Computed values

formula  space group  case  method  remark  reciprocal of the direction-averaged inverse hole effective mass [m_e]
rock-salt BaO  Fm3̄m, No. 225  -  DFT-r2SCAN  -  1.017
orthorhombic ordered Sn₀.₅Ge₀.₅N  Ima2, No. 46  -1.5% biaxial strain in the (001) plane  DFT (LDA)  -  0.612
monoclinic Al₆As₂P₃Sb  C2, No. 5  -  DFT-PBE  -  0.285
SnSiO4  P21  -  DFT-PBE  doubtful  4.526